Calculated properties

DFT-PBEsol predicts that BAl3Sb4 [Pmm2] has a lattice constant a of 3.953 Å, a lattice constant b of 5.358 Å, a lattice constant c of 9.589 Å, a density of 4.733 g/cm³, a mean distance to the nearest neighbour of 2.537 Å and a shortest distance from Sb to its first shell of neighbours of 2.248 Å.
DFT-r2SCAN gives LuCdGe [P63/mmc] (lattice parameters set to LuAuGe values) a density of states within about 0.2 eV of the Fermi level of 0.386 states/eV per atom.